Computed values

Q: What does DFT-r2SCAN give for AlNO2Zn2 (Cmc21)?
A: The elastic constant (C44) is 60.0 GPa, the elastic constant (C55) is 53.3 GPa and the elastic constant (C66) is 58.2 GPa.

Task: estimate the r2SCAN+U and HSE06 result for MnO6WZn (P42nm).
Answer: elastic constant (C11) 275 GPa, elastic constant (C12) 189 GPa, elastic constant (C13) 146 GPa, elastic constant (C33) 413 GPa, elastic constant (C44) 94.2 GPa and elastic constant (C66) 186 GPa

Task: estimate the r2SCAN+U and HSE06 result for Co2O9Sr3Ta (C2).
Answer: elastic constant (C11) 268 GPa, elastic constant (C12) 81.9 GPa, elastic constant (C13) 80.8 GPa, elastic constant (C22) 265 GPa, elastic constant (C23) 83.6 GPa and elastic constant (C33) 280 GPa

Q: What does DFT-r2SCAN give for CaAlAsO (P63mc)?
A: The elastic constant (C11) is 149 GPa, the elastic constant (C12) is 48.5 GPa, the elastic constant (C13) is 41.0 GPa, the elastic constant (C33) is 116 GPa and the elastic constant (C44) is 43.7 GPa.

Task: estimate the DFT-r2SCAN result for Bi3O16V4Y (C222).
Answer: elastic constant (C11) 296 GPa, elastic constant (C12) 90.4 GPa, elastic constant (C13) 91.2 GPa, elastic constant (C22) 142 GPa, elastic constant (C23) 120 GPa and elastic constant (C33) 143 GPa

Task: estimate the r2SCAN+U and HSE06 result for MgO8V4 (Pm).
Answer: elastic constant (C44) 81.5 GPa, elastic constant (C55) 53.8 GPa, elastic constant (C66) 71.6 GPa, elastic constant (C15) 29.3 GPa, elastic constant (C25) 27.0 GPa and elastic constant (C35) 56.6 GPa

Q: What does r2SCAN+U and HSE06 give for CrFeMgO4 (P4122)?
A: The elastic constant (C11) is 290 GPa, the elastic constant (C12) is 102 GPa, the elastic constant (C13) is 147 GPa, the elastic constant (C33) is 249 GPa, the elastic constant (C44) is 98.3 GPa and the elastic constant (C66) is 50.6 GPa.

Task: estimate the r2SCAN+rVV10 and r2SCAN result for Ag2SiTe3 (Cc).
Answer: elastic constant (C11) 57.2 GPa, elastic constant (C12) 29.3 GPa, elastic constant (C13) 26.1 GPa, elastic constant (C22) 76.0 GPa, elastic constant (C23) 32.0 GPa and elastic constant (C33) 67.2 GPa

Task: estimate the r2SCAN+rVV10 and r2SCAN result for KP2SbSe6 (P21).
Answer: elastic constant (C46) 3.2 GPa

Task: estimate the DFT-r2SCAN result for As2CuO7Sc (C2).
Answer: elastic constant (C11) 162 GPa, elastic constant (C12) 70.4 GPa, elastic constant (C13) 87.1 GPa, elastic constant (C22) 161 GPa, elastic constant (C23) 111 GPa and elastic constant (C33) 194 GPa

Q: What does r2SCAN+rVV10 and r2SCAN give for Ag2SSe2Te (Cc)?
A: The elastic constant (C46) is 3.7 GPa.

Task: estimate the DFT-r2SCAN result for H9NO13Y4 (P21).
Answer: elastic constant (C46) 2.1 GPa

Q: What does r2SCAN+rVV10 and r2SCAN give for AgAlGeSe4 (I-4)?
A: The elastic constant (C16) is -0.2 GPa.

Q: What does r2SCAN+rVV10 and r2SCAN give for Ag2STe3Y2 (Cm)?
A: The elastic constant (C46) is -3.8 GPa.

Task: estimate the r2SCAN+rVV10 and r2SCAN result for AsMgPSn (Cc).
Answer: elastic constant (C44) 37.9 GPa, elastic constant (C55) 37.9 GPa, elastic constant (C66) 17.9 GPa, elastic constant (C15) -0.4 GPa, elastic constant (C25) 0.2 GPa and elastic constant (C35) -0.6 GPa

Task: estimate the r2SCAN+U and HSE06 result for NiCoP2O7 (C2).
Answer: elastic constant (C44) 98.9 GPa, elastic constant (C55) 72.3 GPa, elastic constant (C66) 27.2 GPa, elastic constant (C15) 14.5 GPa, elastic constant (C25) 22.7 GPa and elastic constant (C35) 15.7 GPa